At the r²SCAN level, Mn$_{3}$FeSi$_{4}$ (space group R3) shows a volume of 11.6 Å³/atom.

At the r2SCAN+rVV10 with HSE06 band edges level, a NaScO$_{2}$(10$\bar{1}$4) (R$\bar{3}$m)/Ba$_{2}$ZrS$_{4}$(001) (I4/mmm) stack shows a valence band discontinuity ΔE$_{v}$ (positive if higher in NaScO$_{2}$) of -1.18 eV and a conduction band discontinuity ΔE$_{c}$ (positive if higher in NaScO$_{2}$) of 3.25 eV.